Simulation summary

β-Si3N4(0001) functionalized with Si-H (6.0 nm⁻²) and NH (6.0 nm⁻²), reaction RuO4 → RuO4(H)* (in which the surface's Si-H bond parts, with what it took from the surface in brackets), 1.50 nm² supercell; HSE06-D3(BJ)//r2SCAN+rVV10 (remark: not checked against measurements); reaction energy from the separated reactants to the adsorbed products -4.08 eV
otherwise clean silicon (001)-(2×1) surface, reaction GeH2* → GeH* + H* (decomposition of an adsorbed fragment; the group's H moves to a surface Si atom that is bonded to its site) bridging neighbouring atoms of two dimers in one row (Si and Si), 2.36 nm² surface cell; HSE06-D3(BJ)//r2SCAN+rVV10 (remark: not checked against measurements; a state with two lone dangling bonds may have a lower, spin-polarized form); Δ_rE -0.03 eV
elementary step CH2CN* + * → CHCN* + H* on Ni(111); RPBE//rev-vdW-DF2 (remark: not checked against measurements); reaction energy with each species adsorbed separately 0.24 eV
amorphous SiO2 with 4.1 OH per nm², reaction O-SiH(NMe2)2* + H2O → O-SiH(NMe2)(OH)* + HNMe2 (co-reactant's ligand exchange; following O-H* + SiH(NMe2)3 → O-SiH(NMe2)2* + HNMe2; the grafted Si is bonded to one O of the surface), 1.45 nm² cell; r2SCAN+rVV10 (remark: not checked against measurements; one patch of a glass that a learned potential made; the by-product is still bonded); E(adsorbed products) − E(separated reactants), before desorption -0.53 eV; energy required to desorb the gaseous product 0.23 eV
reaction Ta(N(CH3)2)3* → Ta(N(CH3)2)2* + N(CH3)2* on N-terminated ε-TaN(10-11); rev-vdW-DF2 (remark: this method puts whole depositions too far uphill); reaction energy with each species adsorbed separately -0.48 eV
a-TiO2 with an OH site density of 4.1 sites/nm², reaction [C6H6N]* + TiCl4 → Cl* + [C6H6N]TiCl3 at a full inhibitor layer of aniline (bound by aniline + OH* → C6H6N* + H2O; 2.7 per nm²), less one molecule per cell,, 1.46 nm² supercell; rev-vdW-DF2//r2SCAN+rVV10 (remark: not checked against measurements; in the adsorbed product the ligand only bridges to the surface; one patch of a glass that a learned potential made); reaction energy from the separated reactants to the adsorbed products -0.83 eV
hydroxylated wurtzite ZnO(0001), OH_br density = 5.6 nm⁻² (br = bridging), reaction O-ZnEt* + O3 → O-Zn(OOOEt)* (oxidant's insertion; following O-H* + ZnEt2 → O-ZnEt* + C2H6; the grafted Zn is bonded to one O and one OH of the surface), 1.08 nm² surface cell; rev-vdW-DF2//r2SCAN+rVV10 (remark: not checked against measurements; the polar slab has an unscreened field); reaction energy relative to the separated reactants -2.83 eV
elementary step CH3NHCH2* + * → CH3NHCH* + H* on W(110); optB88-vdW//rev-vdW-DF2 (remark: not checked against measurements); reaction energy with each species adsorbed separately -0.37 eV
hydroxylated α-Al2O3 substrate, (0001) face, bridging OH site density 15.3 nm⁻², reaction O-H* + (O)2AlCl* → (O)3Al* + HCl (later ligand exchange; following O-H* + AlCl3 → O-AlCl2* + HCl and then O-H* + O-AlCl2* → (O)2AlCl* + HCl; the grafted Al is bonded to two O and one OH of the surface), 1.37 nm² surface cell; RPBE//r2SCAN+rVV10 (remark: not checked against measurements); energy change of reaction, final state = separated products 1.66 eV
pristine Ru(0001), reaction [C5H7O2]* + Ru(cymene)(chd) → [C5H7O2]Ru(cymene)* + chd (Ru(cymene)(chd) = (1,3-cyclohexadiene)(p-cymene)ruthenium) at a full inhibitor layer of acetylacetone (enol) (bound by Hacac → C5H7O2* + ½ H2; 2.5 per nm²), 1.57 nm² supercell; r2SCAN+rVV10 (remark: not checked against measurements; other bonds change too); energy of the separated products relative to the separated reactants 2.12 eV
the reaction BH3* + F* → BH2* + HF* on Ir(111); r2SCAN+rVV10//rev-vdW-DF2 (remark: not checked against measurements); reaction energy with each species adsorbed separately 0.21 eV
bare C54-TiSi2(001), reaction Hf(NMe2)4 → Hf(NMe2)3* + NMe2* (Hf(NMe2)4 = tetrakis(dimethylamido)hafnium) at a full inhibitor layer of pyridine (bound by pyridine → C5H4N* + H*; 3.8 per nm²), 1.57 nm² cell; optB88-vdW//r2SCAN+rVV10 (remark: not checked against measurements; the inhibitors move aside, over an unknown barrier; the slab has a lower form); reaction energy from the separated reactants to the adsorbed products 0.84 eV
clean GaSb(110) surface, reaction N (adatom) + Sb (top layer) → N (top layer) + Sb (adatom) (an adatom's exchange into the top layer), 1.58 nm² surface cell; HSE06-D3(BJ)//r2SCAN+rVV10 (remark: not checked against measurements; other bonds change too); Δ_rE 0.37 eV
reaction MoH2(EtCp)2* + H* → MoH2(EtCp)* + EtCpH* on Mo(110), EtCpH: 1-ethylcyclopentadiene; r2SCAN+rVV10//rev-vdW-DF2 (remark: this method puts whole depositions too far uphill); reaction energy with each species adsorbed separately 0.30 eV
elementary step CH3C(CH)NC(CH3)NC(CH2)CH2* + * → CH3C(C)NC(CH3)NC(CH2)CH2* + H* on Cu(111); r2SCAN+rVV10//rev-vdW-DF2 (remark: not checked against measurements); reaction energy with each species adsorbed separately 0.91 eV
hydroxylated ZrO2(-111) in the monoclinic phase, with 4.5 bridging OH/nm², reaction O-H* + MoCl5 → O-MoCl4* + HCl at a full inhibitor layer of trimethoxy(propyl)silane (bound by Si(nPr)(OMe)3 + H* → SiC5H13O2* + CH4O; 2.3 per nm²), 1.33 nm² supercell; HSE06-D3(BJ)//r2SCAN+rVV10 (remark: not checked against measurements; a product has no bond to the surface, and might desorb; a surface atom is drawn up, over an unknown barrier; other bonds change too); reaction energy from the separated reactants to the adsorbed products -0.89 eV; energy of the separated products relative to the separated reactants -0.40 eV
surface step Rh(C2H5)Cl2* + H* → RhCl2* + C2H6* on the (111) face of rhodium; r2SCAN+rVV10//rev-vdW-DF2 (remark: this method puts whole depositions too far uphill; the slab's lower magnetic state isn't used); reaction energy with each species adsorbed separately 0.05 eV
the reaction Mo(OH)Cl4* → MoCl4* + OH* on Si-terminated hexagonal MoSi2(10-11); rev-vdW-DF2 (remark: this method puts whole depositions too far uphill; the surface itself rearranges); reaction energy with each species adsorbed separately -0.11 eV
reaction C2H6* → 2 CH3* on Al-terminated γ-TiAl(110); optB88-vdW//rev-vdW-DF2 (remark: not checked against measurements); reaction energy with each species adsorbed separately 0.57 eV
Al(CH3)3* + CuI* → Al(CH3)3I* + Cu* step on the (001) surface of θ-CuAl2 with Al termination; rev-vdW-DF2 (remark: this method puts whole depositions too far uphill; the surface itself rearranges); reaction energy with each species adsorbed separately 0.44 eV
reaction Ti(HN(CH3)2)(N(CH3)2)2Cp(NH)* → Ti(N(CH3)2)2Cp(NH)* + HN(CH3)2* on N/Ti-terminated TiN(100); optB88-vdW//rev-vdW-DF2 (remark: this method puts whole depositions too far uphill); reaction energy with each species adsorbed separately -0.54 eV
otherwise H-saturated Si(001)(2×1), reaction GeH2(g) → GeH2* (addition to dangling bonds; the Ge atom bridges the two sites) at the two atoms of one dimer (bare Ge and bare Ge), 2.36 nm² surface cell; ωB97M-V//r2SCAN+rVV10 (remark: not checked against measurements); reaction energy relative to the separated reactants -2.54 eV
the reaction Al(CH3)Br2* → Al(CH3)Br* + Br* on Al/Sc-terminated Al3Sc(111); RPBE//rev-vdW-DF2 (remark: this method puts whole depositions too far uphill); reaction energy with each species adsorbed separately -0.22 eV
dissociation of adsorbed MoBr into adsorbed Mo and Br on Si-terminated Mo3Si(110); optB88-vdW//rev-vdW-DF2 (remark: this method puts whole depositions too far uphill); reaction energy with each species adsorbed separately 0.87 eV
reaction Mo((CH3)3CN)2(HN(CH3)2)(N(CH3)2)(NH)* → Mo((CH3)3CN)2(N(CH3)2)(NH)* + HN(CH3)2* on Mo/N-terminated β-Mo2N(001); rev-vdW-DF2 (remark: this method puts whole depositions too far uphill; the program warned about an electronic state); reaction energy with each species adsorbed separately -1.72 eV
SiIOC(CH3)(CHC(CH3)(O))_ads → acac_ads + SiI_ads on PtSi(011) (Si termination, b < a < c), acac: acetylacetonate; RPBE//rev-vdW-DF2 (remark: not checked against measurements); reaction energy with each species adsorbed separately 0.38 eV
loss of one Br atom from adsorbed AlBrI2 to the surface, forming AlI2* and Br*, on Al-terminated Al3Ti(110); rev-vdW-DF2 (remark: this method puts whole depositions too far uphill); reaction energy with each species adsorbed separately 0.05 eV
hydroxylated monoclinic HfO2(-111), with 2.3 terminal OH and 2.3 bridging OH per nm², reaction O-H* + O-Hf(C5H5)(NMe2)2* → (O)2Hf(C5H5)(NMe2)* + HNMe2 (later ligand exchange; following O-H* + HfCp(NMe2)3 → O-Hf(C5H5)(NMe2)2* + HNMe2; the grafted Hf is bonded to two O of the surface), 1.31 nm² cell; RPBE//r2SCAN+rVV10 (remark: not checked against measurements); energy change of reaction, final state = separated products -0.44 eV; ΔE_r to the adsorbed product state, prior to desorption -0.18 eV; energy required to desorb the gaseous product -0.27 eV
NH2/OH/NH-terminated amorphous Si2N2O (1.7, 3.4 and 3.4 groups/nm², respectively), reaction O-H* + AsH3 → O-AsH2* + H2, 1.18 nm² supercell; rev-vdW-DF2//r2SCAN+rVV10 (remark: not checked against measurements; its edge-sharing tetrahedra may be unusually reactive; one patch of a glass that a learned potential made; the slab has a lower form); reaction energy from the separated reactants to the adsorbed products 0.32 eV; energy of the separated products relative to the separated reactants 0.33 eV; annealed-surface reaction energy, separated reactants to separated products 0.25 eV; energy of desorption of the volatile product 0.01 eV
reaction Ni(tmeda)* → Ni* + tmeda* on Ni-terminated δ-Ni2Si(100) (axes b < a < c), tmeda: tetramethylethylenediamine; RPBE//rev-vdW-DF2 (remark: this method puts whole depositions too far uphill); reaction energy with each species adsorbed separately 0.01 eV
CH3CH(CH3)NCCHNC(CH3)CH3(a) → CH3CH(CH3)NCCH(a) + CH3C(CH3)N(a), CoSi(100), Co/Si termination; RPBE//rev-vdW-DF2 (remark: not checked against measurements); reaction energy with each species adsorbed separately -0.61 eV
reaction Al(CH3)(Cp)* → Al(CH3)* + (Cp)* on Al-terminated Al3Ta(110); r2SCAN+rVV10//rev-vdW-DF2 (remark: this method puts whole depositions too far uphill); reaction energy with each species adsorbed separately 0.21 eV